Calculated properties

1. IrCo₃Pt in #160: SevenNet-l3i5 (machine-learned potential) shear modulus (Hill average) 90.40 GPa, Young's modulus (Hill average) 241.1 GPa, elastic constant C11 407.2 GPa, elastic constant C12 193.7 GPa, elastic constant C13 135.6 GPa, elastic constant C33 430.2 GPa
2. KScTe₂ in #166: PET-OMat-S (machine-learned potential) shear modulus (Hill average) 17.14 GPa, Young's modulus (Hill average) 43.13 GPa, elastic constant C11 56.59 GPa, elastic constant C12 15.31 GPa, elastic constant C13 18.67 GPa, elastic constant C33 48.94 GPa
3. Na₂ScTiSe₄ in #10: SevenNet-0 (machine-learned potential) shear modulus (Hill average) 22.22 GPa, Young's modulus (Hill average) 57.35 GPa, Poisson's ratio (Hill average) 0.290, longitudinal speed of sound in a polycrystal 4.231 km/s, transverse speed of sound in a polycrystal 2.299 km/s, elastic Debye temperature 270.7 K
4. chalcopyrite CuGaS2 in I-42d: GGA-PBEsol shear modulus (Hill average) 38.01 GPa, Young's modulus (Hill average) 99.61 GPa, elastic constant C11 118.3 GPa, elastic constant C12 71.37 GPa, elastic constant C13 72.10 GPa, elastic constant C33 119.4 GPa
5. Ba₂CaAs₂ in #72: PET-OMAD-S (machine-learned potential) shear modulus (Hill average) 13.50 GPa, Young's modulus (Hill average) 35.68 GPa, Poisson's ratio (Hill average) 0.322, longitudinal speed of sound in a polycrystal 3.398 km/s, transverse speed of sound in a polycrystal 1.743 km/s, elastic Debye temperature 178.2 K
6. Zr₃NbIn₂C₂ in #156: SevenNet-l3i5 (machine-learned potential) shear modulus (Hill average) 53.51 GPa, Young's modulus (Hill average) 139.4 GPa, elastic constant C11 193.8 GPa, elastic constant C12 80.47 GPa, elastic constant C13 79.56 GPa, elastic constant C33 191.6 GPa
7. YScGa6 in P4/mmm: PET-MAD-S 1.6 (machine-learned potential) shear modulus (Hill average) 45.62 GPa, Young's modulus (Hill average) 109.9 GPa, elastic constant C11 126.5 GPa, elastic constant C12 29.61 GPa, elastic constant C13 30.02 GPa, elastic constant C33 125.4 GPa
8. FePbSi in #46: MACE-MPA-0 (machine-learned potential) (remark: not the ground state) shear modulus (Hill average) 33.07 GPa, Young's modulus (Hill average) 88.23 GPa, Poisson's ratio (Hill average) 0.334, longitudinal speed of sound in a polycrystal 3.774 km/s, transverse speed of sound in a polycrystal 1.883 km/s, elastic Debye temperature 243.3 K
9. Mn₄Pd₄Ni in #139: MACE-MPA-0 (machine-learned potential) shear modulus (Hill average) 49.80 GPa, Young's modulus (Hill average) 129.3 GPa, elastic constant C11 193.2 GPa, elastic constant C12 53.70 GPa, elastic constant C13 81.02 GPa, elastic constant C33 144.0 GPa
10. MnCoZrSi2 in I-4m2: r²SCAN (remark: doubtful) shear modulus (Hill average) 85.52 GPa, Young's modulus (Hill average) 216.9 GPa, elastic constant C11 240.7 GPa, elastic constant C12 107.8 GPa, elastic constant C13 109.8 GPa, elastic constant C33 269.1 GPa
11. Ti₂Nb₂CoAl₇ in #44: SevenNet-l3i5 (machine-learned potential) shear modulus (Hill average) 47.18 GPa, Young's modulus (Hill average) 126.2 GPa, Poisson's ratio (Hill average) 0.338, longitudinal speed of sound in a polycrystal 6.370 km/s, transverse speed of sound in a polycrystal 3.152 km/s, elastic Debye temperature 423.1 K
12. HfTe5 in Cmcm: r²SCAN+rVV10 shear modulus (Hill average) 12.12 GPa, Young's modulus (Hill average) 31.28 GPa, Poisson's ratio (Hill average) 0.290